First-principles data

With r²SCAN with HSE06 band edges, we obtain for Pd on In's site in InAl7N8 (Cm) (an ordered alloy) (remark: a charge may not be stable) a lowest stable defect charge state of -3 e.
Calculations on a pair made of Cu in an interstitial position and a Mg-for-Si substitution in alpha-quartz SiO2 (P3_221) (charge +2, spin 3/2, about C1 symmetry, nucleus: O with 1 Si at 1.63 Å, 1 Cu at 1.85 Å and 1 Mg at 1.92 Å, 3.13 Å from the atom with the most spin) with HSE06 yield a p-orbital spin population in the atom's PAW sphere of 0.070 electrons.
Calculations on the aqueous cleavage of the Ga-N bond of Ga(OH)2(H2O)-NHGa(OH)2(H2O) (a cluster model of GaN) by acetic acid (3 further explicit waters, etchant at 1 mol/L, a path on which the metal first binds the new group) with ωB97M-V/SMD//B3LYP-D4 (remark: this method missed its lab check; includes the metal's uptake of water; the metal may hold too few waters; forms with a further bridge, which can be much lower, were left out) yield a ΔG_RC relative to isolated reactants (T = 25 °C) of -9.2 kJ mol⁻¹, a relative free energy of the pre-cleavage intermediate carrying a new non-aqua ligand on the metal (25 °C, sum of isolated reactants set to zero) of -20.7 kJ mol⁻¹ and a ΔG of the product complex vs. separated reactants (25 °C) of -35.2 kJ mol⁻¹.
With RPBE on rescaled r²SCAN geometries, we obtain for Al3Ni2 (P-3m1) (remark: not checked against measurements) an area-normalized bulk ballistic conductance G_bal/A along [10-10] at 300 K of 0.584 ×10¹⁵ S/m².